AuCu2(110) surface in I4/mmm, t_film = 10.8 Å by LDA → work function 5.31 eV
MgYAl in P-62m, (10-10) surface, 19.0 Å film by HSE06 → work function 3.31 eV
ScPdP(001) surface in Pnma, t_film = 7.4 Å by PBEsol → work function 3.26 eV
Cs2Sb in Pnma, (010) surface, 9.5 Å film by N12 → work function 1.23 eV
CaCoPdGe2(100) surface in I-4m2, t_film = 4.1 Å by r2SCAN (remark: doubtful) → work function 4.12 eV
ScZnIn(11-20) surface in P63mc, t_film = 8.9 Å by optB86b-vdW → work function 4.46 eV
PtPd2Cu(110) surface in Cmcm, t_film = 10.8 Å by HSE12s → work function 5.00 eV
ScZrRuFe(110) surface in F-43m, t_film = 6.7 Å by r2SCAN → work function 4.27 eV
Hf2TiC2 in C2/m, (001) surface, 17.6 Å film by BEEF-vdW → work function 3.11 eV
VPd5Au2 in I4/mmm, (100) surface, 7.9 Å film by HSE06 (remark: doubtful) → work function 4.99 eV
Fe2Pd8Ag, (100) film, about 13 Å thick (on the ordered crystal's own axes) by r2SCAN → work function 4.47 eV
Mn3Co5Ni2(110) surface in P4/mmm, t_film = 3.4 Å by PBEsol+SOC (remark: not the ground state) → work function 4.60 eV
MnPdP(100) surface in P4/nmm, t_film = 3.6 Å by HSE12s (remark: doubtful) → work function 4.09 eV
Ba2PtSi(11-20) surface in R3m, t_film = 4.3 Å by BEEF-vdW → work function 2.71 eV
Mg3RhCu2(110) surface in P4/mmm, t_film = 4.4 Å by v2-sregTM → work function 3.58 eV
ZrVAg(100) surface in P4/nmm, t_film = 10.7 Å by r2SCAN+SOC → work function 3.57 eV